DFT results

Crystal & System & Method & Remark & Result \\
\hline
Ta–Tl pair (neutral atoms, isolated) & lowest-energy electronic solution found, classical scattering integral over the repulsive part of the pair potential, energy as ECM & scalar-relativistic PBE0 & not checked against measurements & momentum-transfer cross section (at 100 eV) 5.85 Å²; momentum-transfer cross section (at 300 eV) 3.81 Å²; momentum-transfer cross section (at 1000 eV) 2.26 Å²; momentum-transfer cross section (at 3000 eV) 1.32 Å² \\
Ni–Cs pair (neutral atoms, isolated) & lowest-energy electronic solution found, classical scattering integral over the repulsive part of the pair potential, energy as ECM & scalar-relativistic r2SCAN & not checked against measurements & momentum-transfer cross section (at 100 eV) 4.25 Å²; momentum-transfer cross section (at 300 eV) 2.76 Å²; momentum-transfer cross section (at 1000 eV) 1.56 Å²; momentum-transfer cross section (at 3000 eV) 0.828 Å² \\
Si–Ga pair (neutral atoms, isolated) & lowest-energy electronic solution found, classical scattering integral over the repulsive part of the pair potential, energy as ECM & scalar-relativistic Hartree-Fock & not checked against measurements & momentum-transfer cross section (at 100 eV) 3.11 Å²; momentum-transfer cross section (at 300 eV) 1.81 Å²; momentum-transfer cross section (at 1000 eV) 0.923 Å²; momentum-transfer cross section (at 3000 eV) 0.427 Å² \\
S–Tl pair (neutral atoms, isolated) & lowest-energy electronic solution found, classical scattering integral over the repulsive part of the pair potential, energy as ECM & scalar-relativistic LDA & not checked against measurements & momentum-transfer cross section (at 100 eV) 4.28 Å²; momentum-transfer cross section (at 300 eV) 2.67 Å²; momentum-transfer cross section (at 1000 eV) 1.46 Å²; momentum-transfer cross section (at 3000 eV) 0.741 Å² \\
Ti–Pt pair (neutral atoms, isolated) & lowest-energy electronic solution found, classical scattering integral over the repulsive part of the pair potential, energy as ECM & scalar-relativistic PBE0 & not checked against measurements & momentum-transfer cross section (at 100 eV) 4.11 Å²; momentum-transfer cross section (at 300 eV) 2.69 Å²; momentum-transfer cross section (at 1000 eV) 1.54 Å²; momentum-transfer cross section (at 3000 eV) 0.833 Å² \\
Co–I pair (neutral atoms, isolated) & lowest-energy electronic solution found, classical scattering integral over the repulsive part of the pair potential, energy as ECM & scalar-relativistic LDA & not checked against measurements & momentum-transfer cross section (at 100 eV) 4.29 Å²; momentum-transfer cross section (at 300 eV) 2.76 Å²; momentum-transfer cross section (at 1000 eV) 1.51 Å²; momentum-transfer cross section (at 3000 eV) 0.802 Å² \\
an isolated pair of neutral Kr and Sr atoms & lowest electronic state found, classical scattering by the repulsive part of the potential, by centre-of-mass energy & scalar-relativistic LDA & not checked against measurements & momentum-transfer cross section (at 100 eV) 5.21 Å²; momentum-transfer cross section (at 300 eV) 3.03 Å²; momentum-transfer cross section (at 1000 eV) 1.54 Å²; momentum-transfer cross section (at 3000 eV) 0.809 Å² \\
an isolated pair of neutral As and Bi atoms & lowest electronic state found, classical scattering by the repulsive part of the potential, by centre-of-mass energy & scalar-relativistic ωB97M-V & not checked against measurements & momentum-transfer cross section (at 100 eV) 5.14 Å²; momentum-transfer cross section (at 300 eV) 3.32 Å²; momentum-transfer cross section (at 1000 eV) 1.90 Å²; momentum-transfer cross section (at 3000 eV) 1.04 Å² \\
an isolated pair of neutral Xe and Tl atoms & lowest electronic state found, classical scattering by the repulsive part of the potential, by centre-of-mass energy & scalar-relativistic MP2 & not checked against measurements & momentum-transfer cross section (at 100 eV) 6.32 Å²; momentum-transfer cross section (at 300 eV) 4.08 Å² \\
an isolated pair of neutral Br and Nb atoms & lowest electronic state found, classical scattering by the repulsive part of the potential, by centre-of-mass energy & scalar-relativistic MP2 & not checked against measurements; less sure, as one determinant describes the pair poorly & momentum-transfer cross section (at 100 eV) 4.74 Å²; momentum-transfer cross section (at 300 eV) 2.95 Å²; momentum-transfer cross section (at 1000 eV) 1.55 Å²; momentum-transfer cross section (at 3000 eV) 0.822 Å² \\
W–Tl pair (neutral atoms, isolated) & lowest-energy electronic solution found, classical scattering integral over the repulsive part of the pair potential, energy as ECM & scalar-relativistic r2SCAN & not checked against measurements & momentum-transfer cross section (at 100 eV) 5.91 Å²; momentum-transfer cross section (at 300 eV) 3.85 Å²; momentum-transfer cross section (at 1000 eV) 2.28 Å²; momentum-transfer cross section (at 3000 eV) 1.33 Å² \\
Sr–Tc pair (neutral atoms, isolated) & lowest-energy electronic solution found, classical scattering integral over the repulsive part of the pair potential, energy as ECM & scalar-relativistic PBE0 & not checked against measurements & momentum-transfer cross section (at 100 eV) 4.66 Å²; momentum-transfer cross section (at 300 eV) 3.03 Å²; momentum-transfer cross section (at 1000 eV) 1.69 Å²; momentum-transfer cross section (at 3000 eV) 0.876 Å² \\
Ga–Mo pair (neutral atoms, isolated) & lowest-energy electronic solution found, classical scattering integral over the repulsive part of the pair potential, energy as ECM & scalar-relativistic Hartree-Fock & not checked against measurements & momentum-transfer cross section (at 100 eV) 4.39 Å²; momentum-transfer cross section (at 300 eV) 2.66 Å²; momentum-transfer cross section (at 1000 eV) 1.44 Å²; momentum-transfer cross section (at 3000 eV) 0.778 Å² \\
I–Ta pair (neutral atoms, isolated) & lowest-energy electronic solution found, classical scattering integral over the repulsive part of the pair potential, energy as ECM & scalar-relativistic Hartree-Fock & not checked against measurements & momentum-transfer cross section (at 100 eV) 6.02 Å²; momentum-transfer cross section (at 300 eV) 3.80 Å²; momentum-transfer cross section (at 1000 eV) 2.12 Å²; momentum-transfer cross section (at 3000 eV) 1.19 Å² \\
Sc–Sn pair (neutral atoms, isolated) & lowest-energy electronic solution found, classical scattering integral over the repulsive part of the pair potential, energy as ECM & scalar-relativistic r2SCAN & not checked against measurements & momentum-transfer cross section (at 100 eV) 4.64 Å²; momentum-transfer cross section (at 300 eV) 2.76 Å²; momentum-transfer cross section (at 1000 eV) 1.43 Å²; momentum-transfer cross section (at 3000 eV) 0.722 Å² \\
Ca–Rh pair (neutral atoms, isolated) & lowest-energy electronic solution found, classical scattering integral over the repulsive part of the pair potential, energy as ECM & scalar-relativistic r2SCAN & not checked against measurements & momentum-transfer cross section (at 100 eV) 3.74 Å²; momentum-transfer cross section (at 300 eV) 2.39 Å²; momentum-transfer cross section (at 1000 eV) 1.33 Å²; momentum-transfer cross section (at 3000 eV) 0.664 Å² \\
an isolated pair of neutral Be and V atoms & lowest electronic state found, classical scattering by the repulsive part of the potential, by centre-of-mass energy & scalar-relativistic ωB97M-V & not checked against measurements & momentum-transfer cross section (at 100 eV) 1.72 Å²; momentum-transfer cross section (at 300 eV) 0.897 Å²; momentum-transfer cross section (at 1000 eV) 0.362 Å²; momentum-transfer cross section (at 3000 eV) 0.138 Å² \\
Ta–Bi pair (neutral atoms, isolated) & lowest-energy electronic solution found, classical scattering integral over the repulsive part of the pair potential, energy as ECM & scalar-relativistic MP2 & not checked against measurements & momentum-transfer cross section (at 100 eV) 6.05 Å²; momentum-transfer cross section (at 300 eV) 3.95 Å² \\
Cl–Rb pair (neutral atoms, isolated) & lowest-energy electronic solution found, classical scattering integral over the repulsive part of the pair potential, energy as ECM & scalar-relativistic ωB97M-V & not checked against measurements & momentum-transfer cross section (at 100 eV) 4.25 Å²; momentum-transfer cross section (at 300 eV) 2.46 Å²; momentum-transfer cross section (at 1000 eV) 1.16 Å²; momentum-transfer cross section (at 3000 eV) 0.553 Å² \\
B–Ni pair (neutral atoms, isolated) & lowest-energy electronic solution found, classical scattering integral over the repulsive part of the pair potential, energy as ECM & scalar-relativistic PBE0 & not checked against measurements & momentum-transfer cross section (at 100 eV) 1.71 Å²; momentum-transfer cross section (at 300 eV) 0.993 Å²; momentum-transfer cross section (at 1000 eV) 0.444 Å²; momentum-transfer cross section (at 3000 eV) 0.180 Å² \\
Au–Bi pair (neutral atoms, isolated) & lowest-energy electronic solution found, classical scattering integral over the repulsive part of the pair potential, energy as ECM & scalar-relativistic MP2 & not checked against measurements & momentum-transfer cross section (at 100 eV) 6.22 Å²; momentum-transfer cross section (at 300 eV) 4.20 Å² \\
Pd–Cs pair (neutral atoms, isolated) & lowest-energy electronic solution found, classical scattering integral over the repulsive part of the pair potential, energy as ECM & scalar-relativistic Hartree-Fock & not checked against measurements & momentum-transfer cross section (at 100 eV) 5.39 Å²; momentum-transfer cross section (at 300 eV) 3.58 Å²; momentum-transfer cross section (at 1000 eV) 2.05 Å²; momentum-transfer cross section (at 3000 eV) 1.10 Å² \\
an isolated pair of neutral Si and V atoms & lowest electronic state found, classical scattering by the repulsive part of the potential, by centre-of-mass energy & scalar-relativistic PBE0 & not checked against measurements & momentum-transfer cross section (at 100 eV) 3.08 Å²; momentum-transfer cross section (at 300 eV) 1.82 Å²; momentum-transfer cross section (at 1000 eV) 0.816 Å²; momentum-transfer cross section (at 3000 eV) 0.365 Å² \\
Be–Bi pair (neutral atoms, isolated) & lowest-energy electronic solution found, classical scattering integral over the repulsive part of the pair potential, energy as ECM & scalar-relativistic r2SCAN & not checked against measurements & momentum-transfer cross section (at 100 eV) 2.80 Å²; momentum-transfer cross section (at 300 eV) 1.55 Å²; momentum-transfer cross section (at 1000 eV) 0.713 Å²; momentum-transfer cross section (at 3000 eV) 0.309 Å² \\
Li–Pb pair (neutral atoms, isolated) & lowest-energy electronic solution found, classical scattering integral over the repulsive part of the pair potential, energy as ECM & scalar-relativistic r2SCAN & not checked against measurements & momentum-transfer cross section (at 100 eV) 2.46 Å²; momentum-transfer cross section (at 300 eV) 1.31 Å²; momentum-transfer cross section (at 1000 eV) 0.573 Å²; momentum-transfer cross section (at 3000 eV) 0.241 Å² \\
Li–Ti pair (neutral atoms, isolated) & lowest-energy electronic solution found, classical scattering integral over the repulsive part of the pair potential, energy as ECM & scalar-relativistic LDA & not checked against measurements & momentum-transfer cross section (at 100 eV) 1.57 Å²; momentum-transfer cross section (at 300 eV) 0.743 Å²; momentum-transfer cross section (at 1000 eV) 0.292 Å²; momentum-transfer cross section (at 3000 eV) 0.103 Å² \\
Ni–Se pair (neutral atoms, isolated) & lowest-energy electronic solution found, classical scattering integral over the repulsive part of the pair potential, energy as ECM & scalar-relativistic Hartree-Fock & not checked against measurements & momentum-transfer cross section (at 100 eV) 3.66 Å²; momentum-transfer cross section (at 300 eV) 2.32 Å²; momentum-transfer cross section (at 1000 eV) 1.27 Å²; momentum-transfer cross section (at 3000 eV) 0.646 Å² \\
an isolated pair of neutral Cd and Bi atoms & lowest electronic state found, classical scattering by the repulsive part of the potential, by centre-of-mass energy & scalar-relativistic Hartree-Fock & not checked against measurements & momentum-transfer cross section (at 100 eV) 5.97 Å²; momentum-transfer cross section (at 300 eV) 3.94 Å²; momentum-transfer cross section (at 1000 eV) 2.28 Å²; momentum-transfer cross section (at 3000 eV) 1.27 Å² \\
system of two uncharged V atoms in free space & lowest-energy electronic solution found, classical scattering integral over the repulsive part of the pair potential, energy as ECM & scalar-relativistic r2SCAN & not checked against measurements & momentum-transfer cross section (at 100 eV) 2.81 Å²; momentum-transfer cross section (at 300 eV) 1.77 Å²; momentum-transfer cross section (at 1000 eV) 0.979 Å²; momentum-transfer cross section (at 3000 eV) 0.478 Å² \\
Ar–V pair (neutral atoms, isolated) & lowest-energy electronic solution found, classical scattering integral over the repulsive part of the pair potential, energy as ECM & scalar-relativistic CCSD(T) & not checked against measurements & momentum-transfer cross section (at 100 eV) 3.38 Å²; momentum-transfer cross section (at 300 eV) 1.92 Å²; momentum-transfer cross section (at 1000 eV) 0.944 Å²; momentum-transfer cross section (at 3000 eV) 0.429 Å² \\
Li–Cs pair (neutral atoms, isolated) & lowest-energy electronic solution found, classical scattering integral over the repulsive part of the pair potential, energy as ECM & scalar-relativistic PBE0 & not checked against measurements & momentum-transfer cross section (at 100 eV) 2.57 Å²; momentum-transfer cross section (at 300 eV) 1.28 Å²; momentum-transfer cross section (at 1000 eV) 0.528 Å²; momentum-transfer cross section (at 3000 eV) 0.208 Å² \\
system of two uncharged Cd atoms in free space & lowest-energy electronic solution found, classical scattering integral over the repulsive part of the pair potential, energy as ECM & scalar-relativistic Hartree-Fock & not checked against measurements & momentum-transfer cross section (at 100 eV) 5.50 Å²; momentum-transfer cross section (at 300 eV) 3.53 Å²; momentum-transfer cross section (at 1000 eV) 1.95 Å²; momentum-transfer cross section (at 3000 eV) 1.07 Å² \\